MnCoTe2 (P-4m2) / rVV10 (remark: doubtful) / stiffness matrix element C12 -9.62 GPa / stiffness matrix element C13 12.70 GPa / stiffness matrix element C33 41.49 GPa / stiffness matrix element C44 11.93 GPa / largest local spin magnetic moment μ_spin 3.074 μ_B / Poisson's ratio from the Hill-averaged bulk and shear moduli 0.122